Calculated properties

Task: estimate the DFT-HSE06 result for C2 Ca2 F2 K1 Na1 O6 (P-3m1).
Answer: total magnetic moment per atom 0.00 Bohr magnetons per atom

Task: estimate the DFT-PBE result for BaCu2 (P6/mmm).
Answer: volumetric mass density 5.82 g/cm³, decomposition energy (negative if stable) 21 meV atom⁻¹, energy of cohesion 3.01 eV atom⁻¹ and DOS at the Fermi level 0.45 per eV per atom

Task: estimate the r2SCAN+rVV10 result for NaZnP (R3m).
Answer: average volume per atom 21.7 Å3/atom

Q: What does DFT-r2SCAN give for Ho3Mg2N4 (R-3m) (element: Mg)?
A: The mean screening shift of the Mg 2p3/2 core level is 0.98 eV.

Task: estimate the DFT-r2SCAN result for HoPd4Ge3 (P4/mmm).
Answer: volumetric mass density 9.65 g/cm³, decomposition energy (negative if stable) 48 meV atom⁻¹ and DOS at the Fermi level 0.49 per eV per atom

Q: What does DFT-r2SCAN give for Ba1 Br3 Na1 (Cmcm)?
A: The relative coherence contribution to the lattice thermal conductivity at 300 K (BTE, r2SCAN) is 22 %, the max/min LTC anisotropy at 300 K (DFT-r2SCAN + BTE) is 1.70, the lowest directional κL at 300 K (r2SCAN, phonon BTE) is 0.45 W/m-K, the mean phonon Γ/ω at 300 K (r2SCAN BTE) is 7.0 %, the LTC in the direction of easiest heat flow at 300 K from the phonon Boltzmann equation at the r2SCAN level is 0.76 W/m-K and the cutoff MFP giving half of the total lattice thermal conductivity at 300 K by the BTE with the r2SCAN meta-GGA is 5.2 nm.

Task: estimate the PET-OMAD result for Au1 Cu2 Nb1 Se4 (P-42m) (temperature: 300).
Answer: phonon thermal conductivity in the direction of highest conductivity at 300 K from Boltzmann transport calculations with an ML potential 1.73 W/m-K, min. principal κL (300 K, BTE, MLIP) 1.65 W/m-K, ratio of largest to smallest principal lattice thermal conductivity at 300 K from the phonon Boltzmann equation with a machine-learnt potential 1.04, directionally averaged lattice thermal conductivity κL of the isotopically pure crystal at 300 K from the phonon BTE with an ML potential 1.69 W/m-K, avg. phonon linewidth/frequency (300 K, BTE, ML potential) 3.4 % and phonon mean free path at 50% cumulative lattice thermal conductivity at 300 K (BTE, machine-learning potential) 52.7 nm

Task: estimate the DFT-r2SCAN result for Mo1 S2 Se2 Ta1 (P-6m2).
Answer: calculated energy band gap 0.00 eV

Q: What does r2SCAN+rVV10, from the Fermi surface give for Br2 S1 Y2 (R-3m)?
A: The mean plasma frequency is 2.54 eV.

Q: What does DFT-r2SCAN give for Au1 K1 S2 (P4/mbm) (remark: without LO-TO splitting)?
A: The highest-frequency Γ mode without LO–TO splitting is 331 cm-1.

Task: estimate the r2SCAN, from the optical spectrum result for Ti3Ta2Mo2Zn (P4/mmm) (wavelength: 633, thickness: 10).
Answer: free-carrier plasma frequency ωp 4.62 eV

Task: estimate the DFT-r2SCAN result for CdZn2TeO6 (R3).
Answer: electron density-of-states effective mass 0.24 m₀, electron effective mass in the lightest direction 0.24 m₀, m*e along the heaviest axis 0.24 m₀, vertical energy gap from the conduction band edge to the next band up 3.75 eV, hole DOS mass 5.48 m₀ and hole effective mass in the lightest direction 2.48 m₀

Q: What does DFT-r2SCAN give for Re1 Tc1 V2 (Fm-3m)?
A: The ΔHf is -0.44 eV atom⁻¹.

Q: What does vdW-DF3-opt2 give for Ca2 Cl4 Pt1 Te2 (P-3m1)?
A: The ΔHf is -1.84 eV atom⁻¹.

Task: estimate the an independent-particle absorption spectrum (r2SCAN+rVV10, shifted to HSE06's gap) result for Ba1 Ge2 Se5 (Fd-3m).
Answer: birefringence at 589 nm 0.000

Task: estimate the DFT-r2SCAN result for Ru1 Sb1 Zr1 (F-43m).
Answer: intrinsic resistivity at 300 K 62.8 μΩ·cm